Task: estimate the r2SCAN+rVV10 result for a C atom (in C6H6, which has no bond to the surface; bonded to H and 2 C; one of 6 alike) of reacted Mo(C6H6)2 (split into C6H6Mo (on O and Ru) and C6H6 (with no bond to the surface)) on Ru(0001) slab with an ordered (2×2) overlayer of O adatoms in threefold hcp positions (¼ monolayer) (at a coverage of 0.99/nm²) (remark: other products may be lower).
Answer: bond length C-H 1.08 Å, bond length C-C 1.39 Å and height above the adsorbate-free surface's top heavy atom 2.6 Å

Q: What does r2SCAN+rVV10 give for a supported Co_2 cluster on 1L SnS2 (1T polytype) (lowest-energy configuration found, surface reaction allowed) (remark: it reacts with the surface, and a lower structure may well be missing)?
A: The shortest Co-Co distance within the cluster is 3.20 Å, the shortest distance to a surface S atom is 2.14 Å, the net Bader charge on the cluster is 0.94 e, the net Hirshfeld spin moment on the cluster is 0.0 μB and the adhesion energy against the free cluster frozen in this shape (positive if bound) is 7.40 eV.

Task: estimate the transition-state theory on r2SCAN+rVV10 result for pentakis(dimethylamido)tantalum adsorbed on a full inhibitor layer of acetic acid (bound by AcOH + OH* → C2H3O2* + H2O; 3.4 per nm²), less one molecule per cell, on a-SiO2 with an OH site density of 4.1 sites/nm² (A = 1.45 nm², P = 10 Pa) (remark: not checked against measurements; one patch of a glass that a learned potential made; the slab has a lower form; with estimated vibrations).
Answer: log10 of the equilibrium fractional coverage by the intact molecule, ignoring reactions (250 °C) -8.8

Task: estimate the HSE06-D3(BJ)//r2SCAN+rVV10 result for the etch step (*Ge)2(*SiH)GeH + Br(g) → (*Ge)2(*SiH)Ge• + HBr(g) (Br• taking H) on H-terminated Si0.5Ge0.5(100)-(2×1) with one H per dimer atom (A_cell = 1.22 nm²) (remark: not checked against measurements; one random arrangement of the alloy).
Answer: desorption energy of the gaseous product 0.33 eV

Task: estimate the PBEsol on HSE06 geometries result for Sn on In's site next to a vacancy of In in InGaZnO4 (space group P2/m) (Ga and Zn ordered in rows, charge -1, spin 1/2, on the In site with 6 O at a mean 2.19 Å and the In site with 6 O at a mean 2.19 Å, about C1 symmetry, nucleus: Sn with 6 O at 1.98 to 2.19 Å, part of the defect, 5.31 Å from the atom with the most spin) (remark: the isotropic part lacks core polarization).
Answer: isotropic ¹¹⁹Sn hyperfine coupling a 6.16 MHz and axial ¹¹⁹Sn hyperfine coupling b (A∥ = a + 2b) -0.15 MHz

Task: estimate the optB88-vdW//rev-vdW-DF2 result for CHCHC adsorbed on the Al-terminated θ-CuAl2(001) surface (remark: the same calculation in rev-vdW-DF2 missed its lab check).
Answer: formation energy (against CH4(g) and H2(g)) 3.50 eV

Q: What does RPBE//r2SCAN+rVV10 give for the reaction Hf* + 4 F* + 4 Hhfac(g) → Hf vacancy + Hf(hfac)4(g) + 4 HF(g) at a top Hf atom (originally bonded to already come out onto the surface, 6.3 Å from its site, and has 6 F) on fluorinated monoclinic HfO2(-111), with 18.3 F per nm² (in a rebuilt form of the surface, 1.31 nm² cell) (remark: r2SCAN+rVV10 missed its lab check on which materials etch; the surface has many rebuilt forms, and lower ones may exist; the surface is metastable, as it has a lower form)?
A: The overall reaction energy per atom removed is 2.35 eV.

Task: estimate the ωB97M-V/SMD//B3LYP-D4 result for the aqueous cleavage of the Si-O bond of Si(OSiH3)2F-OSiH3 (a cluster model of SiO2) by H3PO4 with H3O⁺ (3 further explicit waters, etchant at 1 mol/L, its parts already together, associative path) (remark: this method missed its lab check).
Answer: electronic energy of the product complex relative to the separated reactants -30.7 kJ/mol

Q: What does ωB97M-V//ωB97X-D3(BJ) give for the gas-phase dissociation GaMe3(PH3) → GaMe3 + PH3 (remark: not checked against measurements)?
A: The bond dissociation energy at 0 K is 0.25 eV.

Q: What does HSE06 give for nitrogen substituting for oxygen in amorphous indium gallium zinc oxide (In:Ga:Zn = 1:4:1) (mean over 6 sites with 3 Ga around the replaced O) (remark: a learned potential made the glass; not checked against measurements, and a related check on crystals missed; the RPA puts such levels lower in energy)?
A: The transition level below conduction band (+1/-1) is 1.09 eV.

Q: What does transition-state theory on optB88-vdW//r2SCAN+rVV10 give for (cyclopentadienyl)trimethoxohafnium adsorbed on a full inhibitor layer of (dimethylamino)trimethylsilane (bound by SiMe3(NMe2) → SiC5H14N* + ½ H2; 2.0 per nm²), less one molecule per cell, on W (110), bare (A = 1.48 nm², P = 10 Pa) (remark: not checked against measurements; with estimated vibrations)?
A: The log10 of the equilibrium fractional coverage by the intact molecule, ignoring reactions (250 °C) is 0.0.

Q: What does HSE06 on r2SCAN+rVV10 geometries give for wurtzite AlN with La on 16.7% of the cation sites ((0001) film at +3% biaxial strain, one quasi-random Al40La8N48 cell) (remark: this method missed its lab check)?
A: The theoretical band gap (counting any defect levels) is 3.5 eV.

Task: estimate the CCSD(T)//ωB97X-D3(BJ) result for the gas-phase reaction e + IrOCl2 → IrCl2 + O⁺ + 2e (remark: not checked against measurements; a large triples correction).
Answer: thermochemical threshold energy at 0 K 17.80 eV

Q: What does transition-state theory on RPBE with r2SCAN+rVV10's prefactor give for a single Mo adatom at an Mg-substituted close-packed step of Mo(110), with every second edge atom replaced by Mg (remark: the same calculation in r2SCAN+rVV10 missed its lab check on barriers; the adatom is metastable, as it's lower once it enters or rearranges the surface; the added element's arrangement is assumed; the prefactor is assumed, and may be tenfold off)?
A: The rate per path of descending the step by exchange (25 °C) is 880 s⁻¹, the rate per path of descending the step by exchange (100 °C) is 66000 s⁻¹, the rate per path of descending the step by exchange (250 °C) is 9e+06 s⁻¹ and the rate per path of descending the step by exchange (400 °C) is 1.4e+08 s⁻¹.

Q: What does r2SCAN-D4//PBE0-D3(BJ) give for the gas-phase reaction Ta(NtBu)Et3 → Ta(NtBu)HEt2 + C2H4 (remark: not checked against measurements)?
A: The reaction enthalpy at 298 K is 128.3 kJ/mol.

Task: estimate the transition-state theory on ωB97M-V//r2SCAN+rVV10 result for HfCl4 adsorbed on a full inhibitor layer of 1,2-ethanedithiol (bound by ethanedithiol + NH2* → C2H5S2* + NH3; 3.4 per nm²) on amorphous Si3N4, surface groups: 4.3 NH2/nm² + 4.3 NH/nm² (in-plane cell area 1.16 nm²) (remark: not checked against measurements; one patch of a glass that a learned potential made; the reference layer relaxed to a lower form; the slab has a lower form; with estimated vibrations).
Answer: Arrhenius activation energy of molecular desorption (250 °C) 1.23 eV, log10 of the rate constant of molecular desorption in s⁻¹ (150 °C) 2.8, log10 of the rate constant of molecular desorption in s⁻¹ (250 °C) 5.6 and log10 of the rate constant of molecular desorption in s⁻¹ (350 °C) 7.5